Simulation summary

Q: What does mBEEF give for YIrInGa4 (space group P4/mmm)?
A: The density of states within about 0.4 eV of the Fermi level is 0.287 states/eV per atom.

Q: What does r2SCAN meta-GGA give for aluminum-site gold (Au_Al) in L12 titanium trialuminide (space group Pm-3m) (1-in-24 replacement)?
A: The density of states within about 0.4 eV of the Fermi level is 0.483 states/eV per atom.

Q: What does DFT-LDA give for TiWSi (space group Pnma)?
A: The density of states within about 0.4 eV of the Fermi level is 0.485 states/eV per atom.

Task: estimate the TASK result for trigonal RuCo (space group P3m1).
Answer: density of states within about 0.4 eV of the Fermi level 0.953 states/eV per atom, spin polarisation near the Fermi level -19.64 % and largest spin moment on one atom 1.886 μB

Q: What does r2SCAN meta-GGA give for niobium-site antimony (Sb_Nb) in NiAs-type niobium monosulfide (1-in-24 replacement)?
A: The density of states within about 0.4 eV of the Fermi level is 0.605 states/eV per atom.

Q: What does OFR2 give for Sc4Ni3In (space group C2/m)?
A: The density of states within about 0.4 eV of the Fermi level is 0.687 states/eV per atom.

Task: estimate the WC result for tungsten-site chromium (Cr_W) in cubic TiV4W (space group F-43m) (1-in-4 replacement).
Answer: density of states within about 0.4 eV of the Fermi level 1.417 states/eV per atom

Q: What does HSE06 hybrid DFT give for nickel-site manganese (Mn_Ni) (site 2 of 4) in monoclinic Sc3Ni7P4 (space group C2/m) (1-in-14 replacement) (remark: doubtful: the cells may be in different spin or electronic states, so their differences needn't come from the stated change)?
A: The density of states within about 0.4 eV of the Fermi level is 0.236 states/eV per atom.

Q: What does DFT (PBEsol) give for cubic NbMnRuGa (space group F-43m)?
A: The density of states within about 0.4 eV of the Fermi level is 0.833 states/eV per atom, the spin polarisation near the Fermi level is -63.79 % and the largest spin moment on one atom is 0.942 μB.

Q: What does DFT-LDA give for hexagonal Ti6CoSb2 (space group P-62m)?
A: The density of states within about 0.4 eV of the Fermi level is 1.050 states/eV per atom.

Q: What does HSE06 hybrid DFT give for neutral zinc on the titanium site (Zn_Ti) in hexagonal Ti2ZnAl3 (space group P6_3/mmc) (supercell size: 36 atoms)?
A: The density of states within about 0.4 eV of the Fermi level is 0.381 states/eV per atom.

Task: estimate the r2SCAN+rVV10 result for silver-site magnesium (Mg_Ag) (next to 6 Al and 3 Y) in trigonal YAgAl (space group P31m) (1-in-9 replacement).
Answer: density of states within about 0.4 eV of the Fermi level 0.527 states/eV per atom